{"compound": "α-Al2O3", "space_group": "No. 167", "system": "Ni interstitial (Ni(i)), charge -1, spin 1/2, about C1 symmetry, nucleus: Ni with 3 O at 1.97 to 2.22 Å and 4 Al at 2.18 to 2.28 Å, part of the defect and with the most spin", "method": "PBEsol on HSE06 geometries", "remark": "not checked against measurements; this charge is never the stable one", "NQCC of ⁶¹Ni [MHz]": 21.4}